r2SCAN gives tetragonal La3Ru2Au intermetallic [P4/mmm] a number of electrons in occupied 5d states per La atom of 2.2, a centre of gravity of the occupied La 5d states with respect to the Fermi energy of -2.21 eV, a number of electrons in occupied 4f states per La atom of 0.2, a centre of gravity of the occupied La 4f states with respect to the Fermi energy of -1.56 eV, a number of electrons in occupied 4d states per Ru atom of 7.4 and a centre of gravity of the occupied Ru 4d states with respect to the Fermi energy of -1.66 eV.
r2SCAN predicts that Pd12SnBi3 [P4/mmm] has a number of electrons in occupied 4d states per Pd atom of 9.3, a centre of gravity of the occupied Pd 4d states with respect to the Fermi energy of -3.00 eV, a number of electrons in occupied 5s states per Sn atom of 1.4, a centre of gravity of the occupied Sn 5s states with respect to the Fermi energy of -8.04 eV, a number of electrons in occupied 5p states per Sn atom of 2.4 and a centre of gravity of the occupied Sn 5p states with respect to the Fermi energy of -4.58 eV.
r2SCAN+rVV10 gives C12H7Br2N [P21] a number of electrons in occupied 2p states per C atom of 2.8, a centroid of the occupied C 2p PDOS (E_VBM = 0) of -5.17 eV, a number of electrons in occupied 1s states per H atom of 0.7, a centroid of the occupied H 1s PDOS (E_VBM = 0) of -6.55 eV, a number of electrons in occupied 2p states per N atom of 3.6 and a centroid of the occupied N 2p PDOS (E_VBM = 0) of -6.29 eV.
r2SCAN+rVV10 gives Ba(OH)I [Pnma] a number of electrons in occupied 5p states per Ba atom of 5.9, a centroid of the occupied Ba 5p PDOS (E_VBM = 0) of -10.76 eV, a number of electrons in occupied 2p states per O atom of 5.3, a centroid of the occupied O 2p PDOS (E_VBM = 0) of -2.07 eV, a number of electrons in occupied 1s states per H atom of 0.3 and a centroid of the occupied H 1s PDOS (E_VBM = 0) of -4.74 eV.
r2SCAN predicts that HfAgIn [Pmmn] has a number of electrons in occupied 5p states per In atom of 2.5 and a centre of gravity of the occupied In 5p states with respect to the Fermi energy of -2.90 eV.
r2SCAN gives triclinic Mg3Te4O11 [P-1] a number of electrons in occupied 5s states per Te atom of 1.3, a centroid of the occupied Te 5s PDOS (E_VBM = 0) of -8.08 eV, a number of electrons in occupied 5p states per Te atom of 1.9, a centroid of the occupied Te 5p PDOS (E_VBM = 0) of -4.23 eV, a number of electrons in occupied 2p states per O atom of 5.1 and a centroid of the occupied O 2p PDOS (E_VBM = 0) of -2.62 eV.
r2SCAN predicts that tetragonal Nb4MoFe intermetallic [P4/mmm] has a number of electrons in occupied 4d states per Nb atom of 4.2, a centre of gravity of the occupied Nb 4d states with respect to the Fermi energy of -2.08 eV, a number of electrons in occupied 4d states per Mo atom of 5.3, a centre of gravity of the occupied Mo 4d states with respect to the Fermi energy of -2.06 eV, a number of electrons in occupied 3d states per Fe atom of 6.7 and a centre of gravity of the occupied Fe 3d states with respect to the Fermi energy of -2.23 eV.
r2SCAN+rVV10 gives orthorhombic nickel cobalt telluride (NiCoTe2) [Ibam] a number of electrons in occupied 3d states per Ni atom of 8.9, a centre of gravity of the occupied Ni 3d states with respect to the Fermi energy of -2.06 eV, a number of electrons in occupied 3d states per Co atom of 7.8, a centre of gravity of the occupied Co 3d states with respect to the Fermi energy of -2.51 eV, a number of electrons in occupied 5s states per Te atom of 1.9 and a centre of gravity of the occupied Te 5s states with respect to the Fermi energy of -11.84 eV.
r2SCAN gives FePd5Au2 [I4/mmm] a number of electrons in occupied 3d states per Fe atom of 6.3, a centre of gravity of the occupied Fe 3d states with respect to the Fermi energy of -4.12 eV, a number of electrons in occupied 4d states per Pd atom of 9.4, a centre of gravity of the occupied Pd 4d states with respect to the Fermi energy of -2.53 eV, a number of electrons in occupied 5d states per Au atom of 9.7 and a centre of gravity of the occupied Au 5d states with respect to the Fermi energy of -4.41 eV.
r2SCAN predicts that monoclinic silver nickel manganese sulfide (Ag2NiMn2S6) [C2/m] has a number of electrons in occupied 3p states per S atom of 4.7 and a centroid of the occupied S 3p PDOS (E_VBM = 0) of -3.36 eV.
r2SCAN gives orthorhombic YCu2Zn5 intermetallic [Immm] a number of electrons in occupied 4d states per Y atom of 2.6, a centre of gravity of the occupied Y 4d states with respect to the Fermi energy of -2.06 eV, a number of electrons in occupied 3d states per Cu atom of 9.8, a centre of gravity of the occupied Cu 3d states with respect to the Fermi energy of -3.39 eV, a number of electrons in occupied 3d states per Zn atom of 10 and a centre of gravity of the occupied Zn 3d states with respect to the Fermi energy of -7.46 eV.
r2SCAN gives tetragonal V4MnGa intermetallic [P4/mmm] a number of electrons in occupied 3d states per V atom of 4.0, a centre of gravity of the occupied V 3d states with respect to the Fermi energy of -1.49 eV, a number of electrons in occupied 3d states per Mn atom of 5.7, a centre of gravity of the occupied Mn 3d states with respect to the Fermi energy of -2.43 eV, a number of electrons in occupied 4s states per Ga atom of 1.2 and a centre of gravity of the occupied Ga 4s states with respect to the Fermi energy of -7.09 eV.